Calculated properties

## Pd_Ru defect 4.3 Å beneath the Al-terminated (100) surface of RuAl
rev-vdW-DF2 results
remark: this method missed its lab check on pure metals
ΔE_sub (Pd from Pd(s), Ru to Ru(s)): -0.99 eV

## Si_Ta antisite 4.2 Å below the Si-terminated TaSi2(10-12) surface
rev-vdW-DF2 results
remark: this method missed its lab check on pure metals
ΔE_sub (Si from Si(s), Ta to Ta(s)): 3.92 eV

## W_Al in Al(111) (site depth 4.7 Å)
BEEF-vdW on rescaled rev-vdW-DF2 geometries results
remark: the same calculation in rev-vdW-DF2 missed its lab check on pure metals
ΔE_sub (W from W(s), Al to Al(s)): -0.42 eV

## one substitutional fluorine atom on the titanium sublattice 4.6 Å beneath the Si/Ti-terminated (131) facet of TiSi2 in the C54 structure, off-site relaxation of F, indices for a cell with a < b < c
rev-vdW-DF2 results
remark: this method missed its lab check on pure metals; a host atom moved far off its site
E_f(F_Ti) vs. HF(g) − 0.5 H2(g) and solid Ti: 4.17 eV

## one Br atom filling a single Si vacancy in the top atomic layer of the Si-terminated (111) facet of CoSi2, Br shifts off the site during geometry optimization
rev-vdW-DF2 results
remark: this method missed its lab check on pure metals; the thin clean slab is slightly more stable with its upper planes slid
E_f(Br_Si) vs. HBr(g) − 0.5 H2(g) and solid Si: -0.26 eV
segregation energy relative to the equivalent site 6.1 Å below the surface (negative if this site is favored): -3.31 eV

## Co/Si-terminated CoSi(100) with one Co atom 0.9 Å below the surface replaced by Ge, Ge shifts off the site during geometry optimization
r2SCAN+rVV10 on rescaled rev-vdW-DF2 geometries results
remark: the same calculation in rev-vdW-DF2 missed its lab check on pure metals; the slab may have a lower magnetic state; the clean slab may be magnetic
incorporation energy of Ge in place of Co with respect to crystalline Ge and ferromagnetic crystalline Co: 0.58 eV

## In in place of one Si atom 4.6 Å below the Si-terminated NiSi2(111) surface
RPBE on rescaled rev-vdW-DF2 geometries results
remark: the same calculation in rev-vdW-DF2 missed its lab check on pure metals
substitutional incorporation energy (In source: gaseous InH3 minus 3/2 H2, Si sink: crystalline Si): -0.74 eV

## P occupying a single Si vacancy 4.2 Å below the MnP-type RhSi(011) surface with Si termination, b < a < c setting
rev-vdW-DF2 results
remark: this method missed its lab check on pure metals
substitutional incorporation energy (P source: gaseous PH3 minus 3/2 H2, Si sink: crystalline Si): -0.16 eV

## Ir(211) (stepped surface) with Zn on one top-plane Ir site
r2SCAN+rVV10 on rescaled rev-vdW-DF2 geometries results
remark: the same calculation in rev-vdW-DF2 missed its lab check on pure metals
ΔE_sub (Zn from Zn(s), Ir to Ir(s)): -1.37 eV
segregation energy relative to the equivalent site 4.6 Å below the surface (negative if this site is favored): -1.33 eV

## B_Nb defect 1.2 Å beneath the Si-terminated (10-12) surface of NbSi2, B shifts off the site during geometry optimization
BEEF-vdW on rescaled rev-vdW-DF2 geometries results
remark: the same calculation in rev-vdW-DF2 missed its lab check on pure metals; metastable, as the impurity lies lower away from the site
substitutional incorporation energy (B source: gaseous BH3 minus 3/2 H2, Nb sink: crystalline Nb): 2.42 eV

## Si-terminated IrSi(011) surface with one Si atom at 4.5 Å depth replaced by W, b < a < c setting
RPBE on rescaled rev-vdW-DF2 geometries results
remark: the same calculation in rev-vdW-DF2 missed its lab check on pure metals; a whole plane shifted sideways, so it may depend on the slab's size
ΔE_sub (W from W(s), Si to Si(s)): 2.06 eV

## Sc-terminated ScSi(010) surface with one Sc atom at 4.8 Å depth replaced by B, axes c < a < b, B relaxes off the site
BEEF-vdW on rescaled rev-vdW-DF2 geometries results
remark: the same calculation in rev-vdW-DF2 missed its lab check on pure metals; run without spin, though it may be magnetic
substitutional incorporation energy (B source: gaseous BH3 minus 3/2 H2, Sc sink: crystalline Sc): 3.15 eV

## single Mo-for-Si substitution in the top atomic layer of the Si-terminated (112) facet of tetragonal-phase WSi2
r2SCAN+rVV10 on rescaled rev-vdW-DF2 geometries results
remark: the same calculation in rev-vdW-DF2 missed its lab check on pure metals
ΔE_sub (Mo from Mo(s), Si to Si(s)): 1.98 eV
segregation energy relative to the equivalent site 4.4 Å below the surface (negative if this site is favored): -0.28 eV

## Ni/Si-terminated NiSi(111) with one Ni atom 1.7 Å below the surface replaced by Ge, b < a < c setting
r2SCAN+rVV10 on rescaled rev-vdW-DF2 geometries results
remark: the same calculation in rev-vdW-DF2 missed its lab check on pure metals; metastable, as the impurity lies over 1 eV lower away from the site
incorporation energy of Ge in place of Ni with respect to crystalline Ge and ferromagnetic crystalline Ni: 2.47 eV
segregation energy relative to the equivalent site 4.0 Å below the surface (negative if this site is favored): -0.65 eV

## Pt_Ta defect 4.0 Å beneath the Al-terminated (110) surface of Al3Ta
BEEF-vdW on rescaled rev-vdW-DF2 geometries results
remark: the same calculation in rev-vdW-DF2 missed its lab check on pure metals
ΔE_sub (Pt from Pt(s), Ta to Ta(s)): -0.20 eV

## Ta_W in W(100) (site depth 4.6 Å)
RPBE on rescaled rev-vdW-DF2 geometries results
remark: the same calculation in rev-vdW-DF2 missed its lab check on pure metals
ΔE_sub (Ta from Ta(s), W to W(s)): -0.26 eV

## one carbon atom incorporated on the nickel sublattice of NiAl at 0.2 Å below the Al/Ni-terminated (110) face, C shifts off the site during geometry optimization
rev-vdW-DF2 results
remark: this method missed its lab check on pure metals
C-for-Ni replacement energy (reservoirs: gaseous CH4 minus 2 H2, ferromagnetic bulk Ni): 3.59 eV
segregation energy relative to the equivalent site 4.2 Å below the surface (negative if this site is favored): -0.90 eV

## Ru(10-15) (stepped surface) with N on one top-plane Ru site, N shifts off the site during geometry optimization
r2SCAN+rVV10 on rescaled rev-vdW-DF2 geometries results
remark: the same calculation in rev-vdW-DF2 missed its lab check on pure metals
substitutional incorporation energy (N source: gaseous NH3 minus 3/2 H2, Ru sink: crystalline Ru): 1.12 eV
segregation energy relative to the equivalent site 3.9 Å below the surface (negative if this site is favored): -2.67 eV

## Al/Rh-terminated RhAl(110) with one Al atom 2.2 Å below the surface replaced by F, F shifts off the site during geometry optimization
BEEF-vdW on rescaled rev-vdW-DF2 geometries results
remark: the same calculation in rev-vdW-DF2 missed its lab check on pure metals
E_f(F_Al) vs. HF(g) − 0.5 H2(g) and solid Al: 4.93 eV
segregation energy relative to the equivalent site 4.3 Å below the surface (negative if this site is favored): 0.13 eV

## Cl in place of one Pd atom 2.3 Å below the Pd(111) surface
rev-vdW-DF2 results
remark: this method missed its lab check on pure metals
E_f(Cl_Pd) vs. HCl(g) − 0.5 H2(g) and solid Pd: 2.04 eV
segregation energy relative to the equivalent site 4.5 Å below the surface (negative if this site is favored): -0.01 eV

## single Cl_Mo defect on a site 4.0 Å under the stepped (321) surface of Mo
RPBE on rescaled rev-vdW-DF2 geometries results
remark: the same calculation in rev-vdW-DF2 missed its lab check on pure metals
E_f(Cl_Mo) vs. HCl(g) − 0.5 H2(g) and solid Mo: 4.36 eV

## oxygen replacing one tantalum atom 0.9 Å below the nitrogen-terminated (10-11) face of ε-phase TaN, O shifts off the site during geometry optimization
BEEF-vdW on rescaled rev-vdW-DF2 geometries results
remark: the same calculation in rev-vdW-DF2 missed its lab check on pure metals; a host atom moved far off its site; metastable, as the impurity lies over 1 eV lower away from the site
substitutional formation energy E_f (μ_O from gaseous H2O minus H2, μ_Ta from bulk solid Ta): 2.07 eV

## S in place of one Si atom in the top plane of the Ru/Si-terminated CsCl-type RuSi(110) surface, S shifts off the site during geometry optimization
BEEF-vdW on rescaled rev-vdW-DF2 geometries results
remark: the same calculation in rev-vdW-DF2 missed its lab check on pure metals
substitutional formation energy E_f (μ_S from gaseous H2S minus H2, μ_Si from bulk solid Si): 0.45 eV
segregation energy relative to the equivalent site 4.2 Å below the surface (negative if this site is favored): -1.79 eV

## Cu in place of one Mo atom 4.6 Å below the Si-terminated hexagonal MoSi2(10-11) surface
BEEF-vdW on rescaled rev-vdW-DF2 geometries results
remark: the same calculation in rev-vdW-DF2 missed its lab check on pure metals
ΔE_sub (Cu from Cu(s), Mo to Mo(s)): 2.84 eV